{"compound": "SrLa₃MgAlO₈", "space_group": "Amm2", "method": "GW (G₀W₀@r2SCAN)", "computed energy band gap [eV]": 4.76}
{"compound": "Cu₂CdGeTeSe₃", "space_group": "Cm", "method": "GW (G₀W₀@HSE06)", "computed energy band gap [eV]": 1.05}
{"compound": "hafnium indium carbide MAX phase", "method": "r2SCAN + SOC", "remark": "The undoped crystal's own electrons and holes change the coefficient by 10 μV/K or more up to 10²¹ per cm³ at 300 K, up to 10²¹ at 600 K and up to 10²¹ at 900 K, and the second set's often at heavier doping and lower temperature too. Those values hang on the overlap, and on giving electrons and holes the same relaxation time. r2SCAN can close a real gap", "a-axis Seebeck coefficient α_a (undoped, T = 600 K) [μV K⁻¹]": 6}
{"compound": "HoCoO3", "space_group": "Pnma", "system": "on the r2SCAN+U structure", "method": "G0W0 and the Bethe-Salpeter equation, for the lowest exciton, which may be dark or indirect", "remark": "4f levels left out", "computed optical band gap [eV]": 1.14}
{"compound": "Ca2Au2Pb", "space_group": "P4/mbm", "system": "197Au Mössbauer spectrum", "method": "r2SCAN meta-GGA", "electric quadrupole splitting at the gold nucleus [mm/s]": 2.55, "gold electric field gradient (V_zz) [×10²¹ V/m²]": 23.8, "EFG asymmetry parameter η at the Au site": 0.27}
{"compound": "P-4m2 AlInAs2(001) [zincblende (100)] on I-42d ZnSnAs2(100), fit 3", "method": "r2SCAN+rVV10", "remark": "not checked against measurements", "valence band offset ΔE_v (positive if lower in the substrate) [eV]": -0.33, "conduction band offset ΔE_c (positive if lower in the substrate) [eV]": 0.53}
{"compound": "FeP₂ (101) on Pb₂ZrTiO₆ (110) [perovskite (100)]", "method": "r2SCAN+rVV10 with HSE06 band edges", "remark": "this method missed its lab check", "conduction band offset ΔE_c (positive if lower in the substrate) [eV]": -0.12}
{"compound": "La₈Cu₂Au", "space_group": "C2/m", "method": "r2SCAN meta-GGA", "gold electric field gradient (V_zz) [×10²¹ V/m²]": 7.09, "EFG asymmetry parameter η at the Au site": 0.54}
{"compound": "FePdAu₂", "space_group": "P4/mmm", "method": "r2SCAN + SOC", "magnetic anisotropy energy density [MJ/m³]": 0.47, "anisotropy energy E_ani [meV per magnetic atom]": 0.18, "magnetocrystalline anisotropy field μ₀H_A [T]": 1.9, "magnetic hardness parameter √(K/(μ₀M_s²))": 1.23, "upper limit of the energy product [kJ/m³]": 79}
{"compound": "B₆C", "space_group": "R3̄m", "system": "positive charge carriers (holes)", "method": "HSE06 + SOC", "Seebeck coefficient at 600 K and a carrier concentration of 1e+18 cm⁻³ [μV K⁻¹]": 3, "Seebeck coefficient at 600 K and a carrier concentration of 1e+19 cm⁻³ [μV K⁻¹]": 29, "Seebeck coefficient at 600 K and a carrier concentration of 1e+20 cm⁻³ [μV K⁻¹]": 216, "Seebeck coefficient at 600 K and a carrier concentration of 1e+21 cm⁻³ [μV K⁻¹]": 165}
{"compound": "La2Pd3AuGe4", "space_group": "P-4m2", "system": "197Au Mössbauer spectrum", "method": "r2SCAN meta-GGA", "electric quadrupole splitting at the gold nucleus [mm/s]": -0.51, "gold electric field gradient (V_zz) [×10²¹ V/m²]": -4.82, "EFG asymmetry parameter η at the Au site": 0.00}
{"compound": "Rh₂Ir₂Pt", "space_group": "P3̄m1", "system": "193Ir Mössbauer spectrum", "method": "r2SCAN meta-GGA", "electric quadrupole splitting at the iridium nucleus [mm/s]": 0.20, "iridium electric field gradient (V_zz) [×10²¹ V/m²]": 1.28, "EFG asymmetry parameter η at the Ir site": 0.00}
{"compound": "Y3PtZn3Ge2", "space_group": "P-62m", "method": "r2SCAN meta-GGA", "platinum electric field gradient (V_zz) [×10²¹ V/m²]": 3.95, "EFG asymmetry parameter η at the Pt site": 0.00}
{"compound": "cubic Laves phase Au₂Pb", "method": "r2SCAN meta-GGA", "gold electric field gradient (V_zz) [×10²¹ V/m²]": -21.3, "EFG asymmetry parameter η at the Au site": 0.00, "magnitude of the Au quadrupole coupling constant [MHz]": 281, "max. NQR freq. (Au) [MHz]": 141}
{"compound": "MgGeAs₂ (001)/AlInAs₂ (001) [zincblende (100)] stack", "method": "r2SCAN+rVV10", "interfacial dipole [eV]": -0.35}
{"compound": "SrAuAl4Ge2", "space_group": "R-3m", "method": "r2SCAN meta-GGA", "gold electric field gradient (V_zz) [×10²¹ V/m²]": -7.92, "EFG asymmetry parameter η at the Au site": 0.00}